DFT results

Li$_{2}$HgSnF$_{8}$ (Cmmm) / r2SCAN meta-GGA / mean atomic volume 12.8 A^3/atom
Na$_{4}$La$_{3}$BiS$_{8}$ (R$\bar{3}$m) / r2SCAN+rVV10 / absolute value of eQV_zz/h at the bismuth nucleus 27.4 MHz / highest nuclear quadrupole resonance frequency of bismuth 4.57 MHz
ZnSbF$_{7}$ (Imma) / HSE06 hybrid DFT / computed VBM–CBM gap 5.72 eV
AcHI (R$\bar{3}$m) / r2SCAN+rVV10 / 6d-projected electron count per Ac site in the occupied bands 2.0 / 5f-projected electron count per Ac site in the occupied bands 0.3 / actinium 5f band centre (filled states only, Fermi level at zero) -4.15 eV / 1s-projected electron count per H site in the occupied bands 1.1 / hydrogen 1s band centre (filled states only, Fermi level at zero) -5.38 eV / 5p-projected electron count per I site in the occupied bands 5.1